Computed values

## PbTiSnO6 (P21/c)
r²SCAN+rVV10 results
bulk modulus: 186 GPa